Computed values

LAK on r2SCAN geometries predicts that a Zn atom (bonded to 4 O; 2.85 Å from the defect) at interstitial H (charge +1; as a hydroxyl; nearest metals Ga at 2.4 Å, Zn at 2.5 Å, Ga at 2.7 Å, Ga at 2.8 Å and Zn at 2.8 Å) in amorphous gallium zinc oxide with an atomic Ga:Zn ratio of 2:1 (remark: such values missed their lab check; a learned potential made the glass) has a quadrupole coupling C_Q of ⁶⁷Zn of 33.5 MHz.
r2SCAN meta-GGA predicts that a Zn atom (bonded to 4 O; to 5 O without the defect; 2.47 Å from the defect) at an O vacancy (charge 0; the missing O was bonded to 2 In and 2 Zn; nearest metals In at 2.1 Å, In at 2.1 Å, Zn at 2.5 Å, Zn at 2.6 Å and Ga at 3.7 Å) in reduced-density amorphous InGaZnO$_4$ (ρ = 5.24 g cm⁻³) (remark: such values missed their lab check; a learned potential made the glass; includes a lasting rearrangement of the glass) has a quadrupole coupling C_Q of ⁶⁷Zn of 21.4 MHz and a field-gradient asymmetry η of 0.34.